## cadmium indate (CdIn<sub>2</sub>O<sub>4</sub>) (I4<sub>1</sub>/amd), Ta<sub>Cd</sub>, 1 in 4
r2SCAN results
remark: doubtful: two programs disagree under PBEsol
substitution energy: -0.27 eV

## Y8AsP3Te4 (R-3m), La substituting for Y (next to 1 As, 2 P and 3 Te), 1 in 16
r2SCAN results
substitution energy: -0.06 eV

## Hf3Zr2S9Se (P3m1), P substituting for S (site 7 of 9), 1 in 27
PBEsol results
remark: doubtful: it includes the strain energy of another functional's geometry
substitution energy: 2.71 eV

## ZrCuGaGe (P4/nmm), Li<sub>Cu</sub>, 1 in 8
PBEsol results
substitution energy: -0.06 eV

## Li<sub>3</sub>Tl (Fm-3m), Ge<sub>Tl</sub>, 1 in 8
PET-MAD-S 1.6 (machine-learned potential) results
substitution energy: -0.34 eV

## Ag<sub>2</sub>Ga<sub>3</sub>Al<sub>6</sub> (R-3m), Hg<sub>Ga</sub> (site 1 of 2), 1 in 12
r2SCAN results
substitution energy: 0.55 eV

## Ti2NbAl9 (C2/m), Ge substituting for Al (site 2 of 5), 1 in 27
PBEsol results
substitution energy: -0.10 eV

## stannite copper cadmium tin selenide (I-42m), Cr<sub>Sn</sub>, 1 in 4
r2SCAN results
substitution energy: 0.06 eV